Computed values

V2W2Os (space group I4/mmm) by DFT-PBEsol -> energy of formation -0.17 eV/atom
Mn3Fe3Co2Ni4 (space group P4mm) by DFT-r2SCAN -> energy of formation -0.18 eV/atom
Hf3Ga (space group Pm-3m) by DFT-r2SCAN -> energy of formation -0.26 eV/atom
TiW2C (space group P4/nmm) by DFT-PBEsol -> energy of formation -0.37 eV/atom
ZnCr5S6 (space group P-31m) by DFT-r2SCAN -> energy of formation -0.82 eV/atom
Na3LiZn2Si2S8 (space group P-4) by DFT-r2SCAN -> energy of formation -1.11 eV/atom
MgHf3N (space group Pm-3m) by DFT-r2SCAN -> energy of formation -0.70 eV/atom
Sc3AlO2 (space group P63/mmc) by DFT-r2SCAN -> energy of formation -2.22 eV/atom
Hf6NiGaSb (space group P-6) by DFT-r2SCAN -> energy of formation -0.49 eV/atom
BaSrPbTiO6 (space group I-4) by DFT-r2SCAN -> energy of formation -2.64 eV/atom
NaTa6C6F2 (space group P-4m2) by DFT-r2SCAN -> energy of formation -1.16 eV/atom
La13P12Br3 (space group I4/m) by r2SCAN+rVV10 -> energy of formation -1.74 eV/atom
Ca4Au2O9 (space group P-3c1) by DFT-r2SCAN -> energy of formation -1.69 eV/atom
PaNi2OsBe2 (space group Cmmm) by DFT (LDA) -> energy of formation -0.44 eV/atom
BaCdPF (space group P4/nmm) by r2SCAN+rVV10 -> energy of formation -2.07 eV/atom
Pd8Ge (space group I4/mmm) by DFT-r2SCAN -> energy of formation -0.16 eV/atom